According to DFT (r2SCAN), Sr₁₃Al₆Si₈O (C2/m, No. 12) has a Fermi-level density of states of 0.23 per eV per atom.